Calculated properties

Crystal; Symmetry; Functional; Result
monoclinic AuAg2RhBa6; P2_1/c; r2SCAN; "electric field gradient Vzz at Rh -0.85 ×10²¹ V/m²; Rh-site field-gradient asymmetry parameter 0.92; electric field gradient Vzz at Ag 3.11 ×10²¹ V/m²; Ag-site field-gradient asymmetry parameter 0.91"
trigonal Ga2Au2ScSr; P-3m1; r2SCAN; "electric field gradient Vzz at Sr -4.20 ×10²¹ V/m²; Sr-site field-gradient asymmetry parameter 0.00; Sr quadrupolar coupling magnitude 31.0 MHz; maximum strontium nuclear quadrupole resonance (NQR) frequency 5.16 MHz; electric field gradient Vzz at Sc 1.53 ×10²¹ V/m²; Sc-site field-gradient asymmetry parameter 0.00"
cubic YSr2SbO6; Fm-3m; r2SCAN; "electric field gradient Vzz at Sr 0.00 ×10²¹ V/m²; electric field gradient Vzz at Y 0.00 ×10²¹ V/m²; electric field gradient Vzz at Sb 0.00 ×10²¹ V/m²; electric field gradient Vzz at O 5.21 ×10²¹ V/m²; O-site field-gradient asymmetry parameter 0.00; O quadrupolar coupling magnitude 3.23 MHz"
rhombohedral PtNaO3; R-3; r2SCAN; "electric field gradient Vzz at Na -0.04 ×10²¹ V/m²; Na-site field-gradient asymmetry parameter 0.00; Na quadrupolar coupling magnitude 0.103 MHz; maximum sodium nuclear quadrupole resonance (NQR) frequency 0.051 MHz; electric field gradient Vzz at O -10.7 ×10²¹ V/m²; O-site field-gradient asymmetry parameter 0.66"
Fr2TlScF6; Fm-3m; r2SCAN; "electric field gradient Vzz at Fr 0.00 ×10²¹ V/m²; electric field gradient Vzz at Tl 0.00 ×10²¹ V/m²; electric field gradient Vzz at Sc 0.00 ×10²¹ V/m²; electric field gradient Vzz at F 2.56 ×10²¹ V/m²; F-site field-gradient asymmetry parameter 0.00"
BaPtAuZn2; I4mm; r2SCAN; "electric field gradient Vzz at Ba 3.03 ×10²¹ V/m²; Ba-site field-gradient asymmetry parameter 0.00; Ba quadrupolar coupling magnitude 17.3 MHz; maximum barium nuclear quadrupole resonance (NQR) frequency 8.65 MHz; electric field gradient Vzz at Zn -4.24 ×10²¹ V/m²; Zn-site field-gradient asymmetry parameter 0.05"
Mg5Al; P-62m; r2SCAN; "electric field gradient Vzz at Al -0.20 ×10²¹ V/m²; Al-site field-gradient asymmetry parameter 0.00; Al quadrupolar coupling magnitude 0.699 MHz; maximum aluminum nuclear quadrupole resonance (NQR) frequency 0.210 MHz"
tetragonal GaZnAu2Ba; I-4m2; r2SCAN; "electric field gradient Vzz at Ba 3.30 ×10²¹ V/m²; Ba-site field-gradient asymmetry parameter 0.00; Ba quadrupolar coupling magnitude 18.8 MHz; maximum barium nuclear quadrupole resonance (NQR) frequency 9.42 MHz; electric field gradient Vzz at Zn 2.62 ×10²¹ V/m²; Zn-site field-gradient asymmetry parameter 0.00"
orthorhombic IrHf3N; Cmcm; r2SCAN; "electric field gradient Vzz at N -0.52 ×10²¹ V/m²; N-site field-gradient asymmetry parameter 0.57; N quadrupolar coupling magnitude 0.256 MHz; maximum nitrogen nuclear quadrupole resonance (NQR) frequency 0.229 MHz"
monoclinic TcBaO4Br; C2/m; r2SCAN+rVV10; "electric field gradient Vzz at Ba -4.78 ×10²¹ V/m²; Ba-site field-gradient asymmetry parameter 0.40; Ba quadrupolar coupling magnitude 27.3 MHz; maximum barium nuclear quadrupole resonance (NQR) frequency 14.0 MHz; electric field gradient Vzz at Tc -3.55 ×10²¹ V/m²; Tc-site field-gradient asymmetry parameter 0.31"
triclinic Co2Ni3Li5O10; P-1; r2SCAN+U; "electric field gradient Vzz at Co -16.2 ×10²¹ V/m²; Co-site field-gradient asymmetry parameter 0.19; Co quadrupolar coupling magnitude 165 MHz; maximum cobalt nuclear quadrupole resonance (NQR) frequency 35.1 MHz"
orthorhombic ScZnCsSe3; Cmcm; r2SCAN+rVV10; "electric field gradient Vzz at Cs 7.49 ×10²¹ V/m²; Cs-site field-gradient asymmetry parameter 0.40; Cs quadrupolar coupling magnitude 0.622 MHz; maximum cesium nuclear quadrupole resonance (NQR) frequency 0.131 MHz; electric field gradient Vzz at Zn -2.87 ×10²¹ V/m²; Zn-site field-gradient asymmetry parameter 0.24"